compound & system & theory & remark & result \\
\hline
polar o-HfO$_{2}$ co-doped on the cation sublattice with Mg (3.12%) and Mo (3.12%) & 0 GPa, Hf$_{30}$MgMoO$_{64}$ quasirandom supercell, single configuration & r²SCAN+rVV10 & - & tr(ε^S)/3 (static, relative) 22.2; static dielectric constant for E ∥ a (long axis), clamped cell 19.7; low-frequency dielectric constant along [010], clamped cell 23.7; static k value along the polar c axis at fixed strain 23.2 \\
tetragonal P42/nmc ZrO$_{2}$:Al (12.5% of cation sites) with compensating vacancies on 3.12% of O sites, the dopants clustered on adjacent sites & no applied stress or strain, modeled with a Zr$_{28}$Al$_{4}$O$_{62}$ cell & HSE06 hybrid DFT & the same calculation in r2SCAN+rVV10 missed its lab check; the tetragonal cell is distorted, and is tetragonal only on average & tr(ε^S)/3 (static, relative) 31.5; minimum principal value of the static relative permittivity tensor at fixed strain 20.1; intermediate principal static κ at fixed strain 32.9; largest principal static dielectric constant at fixed strain 41.4 \\